DFT (PBEsol) gives the (110) surface of Ti3VFe4 in P4/mmm (10.2 Å film) a surface energy of 2.67 J m-2.
r2SCAN meta-GGA predicts that the (11-20) surface plane of rhombohedral SrAu3 in R-3m, rhombohedral (11.7 Å film) has a surface energy of 0.80 J m-2.
r2SCAN meta-GGA gives the (100) surface plane of orthorhombic germanium(IV) oxide (GeO2) in Pnma, orthorhombic (9.7 Å film) a surface energy of 1.32 J m-2.
HSE06 hybrid DFT predicts that the (100) surface plane of monoclinic CrRu2 in C2/m, monoclinic (9.3 Å film) (remark: doubtful: it includes the strain energy of another functional's geometry) has a surface energy of 2.92 J m-2.
r2SCAN meta-GGA predicts that the (100) surface of Hg5S2Se2Te in I-4m2 (4.3 Å film) has a surface energy of 0.15 J m-2.
PET-OMAD-S (machine-learned potential) gives the (110) surface plane of cubic YAuAgIn in F-43m, cubic (9.7 Å film) a surface energy of 1.04 J m-2.
DFT (PBEsol) gives the (10-11) surface of Y2Pd4Sn in R-3m (11.6 Å film) a surface energy of 1.42 J m-2.
r2SCAN+rVV10 predicts that the (100) surface plane of orthorhombic molybdenum diphosphide (MoP2) in Cmc2_1, orthorhombic (9.4 Å film) has a surface energy of 2.70 J m-2.
BEEF-vdW predicts that the (001) surface plane of monoclinic Hf3CoGa3 in C2/m, monoclinic (12.4 Å film) (remark: doubtful: it includes the strain energy of another functional's geometry) has a surface energy of 1.96 J m-2.
DFT (PBEsol) gives the (001) surface plane of orthorhombic VW in Imma, orthorhombic (17.4 Å film) a surface energy of 3.22 J m-2.
DFT (PBEsol) gives the (010) surface plane of monoclinic HgZn2Se3 in Cc, monoclinic (6.2 Å film) a surface energy of 0.33 J m-2.
TM gives the (110) surface plane of tetragonal IrNi5Zn4 in P4/mmm, tetragonal (7.4 Å film) (remark: doubtful: it includes the strain energy of another functional's geometry) a surface energy of 2.42 J m-2.
MEAM (force field) gives the (10-10) surface plane of hexagonal CoPt5 in P-62m, hexagonal (4.1 Å film) a surface energy of 2.37 J m-2.
HSE06 hybrid DFT predicts that the (101) surface plane of tetragonal GdZnSn2 in P4/nmm, tetragonal (11.9 Å film) (remark: doubtful: it includes the strain energy of another functional's geometry) has a surface energy of 0.92 J m-2.
r2SCAN meta-GGA gives the (100) surface plane of tetragonal TiRh2Al in I4/mmm, tetragonal (8.2 Å film) a surface energy of 2.34 J m-2.
vdW-DF3-opt2 predicts that the (001) surface of Zr8Cu in I4/mmm (8.4 Å film) (remark: doubtful: it includes the strain energy of another functional's geometry) has a surface energy of 1.62 J m-2.
r2SCAN meta-GGA gives the (001) surface plane of tetragonal Nb2W in I4/mmm, tetragonal (19.4 Å film) a surface energy of 2.60 J m-2.
DFT (PBEsol) gives the (100) surface of Ti2NbAl3 in Cmmm (9.9 Å film) a surface energy of 1.90 J m-2.
GAM predicts that the (100) surface plane of tetragonal BaCdBiF in P4/nmm, tetragonal (9.3 Å film) (remark: doubtful: it includes the strain energy of another functional's geometry) has a surface energy of 0.33 J m-2.
r2SCAN meta-GGA gives the (100) surface plane of tetragonal CaPt2Ga2 in I4/mmm, tetragonal (8.2 Å film) a surface energy of 1.10 J m-2.
HISS predicts that the (110) surface of Ru2Co2CuAl5 in P4/mmm (8.4 Å film) (remark: doubtful: it includes the strain energy of another functional's geometry) has a surface energy of 2.27 J m-2.
HSE06 hybrid DFT predicts that the (001) surface plane of orthorhombic TaNiGe in Pnma, orthorhombic (14.2 Å film) (remark: doubtful: it includes the strain energy of another functional's geometry) has a surface energy of 2.77 J m-2.
HISS gives the (110) surface plane of orthorhombic Sc3CuO in Cmcm, orthorhombic (6.3 Å film) (remark: doubtful: it includes the strain energy of another functional's geometry) a surface energy of 1.47 J m-2.
GAM predicts that the (110) surface of Pd3CuZn in Cmcm (7.9 Å film) (remark: doubtful: it includes the strain energy of another functional's geometry) has a surface energy of 1.34 J m-2.